Computed values

With optB88-vdW, we obtain for Zn substituting for Al in Al2Cu (P-3m1) (1 in 18) a near-Fermi-level density of states (DOS, window half-width ≈ 0.4 eV) of 0.267 states/eV per atom.
With DFT (LDA), we obtain for a neutral vacant Nb site (Va$_{Nb}$) in orthorhombic Zr$_{2}$NbMoN$_{4}$ (No. 25) (32-atom cell) a near-Fermi-level density of states (DOS, window half-width ≈ 0.4 eV) of 0.345 states/eV per atom.